{"compound": "ordered Ge0.75Si0.25", "space_group": "P-4m2", "method": "r²SCAN", "V/N [Å³/atom]": 22.0}
{"compound": "LaZrZn2", "space_group": "P4/mmm", "method": "r²SCAN", "V/N [Å³/atom]": 21.9}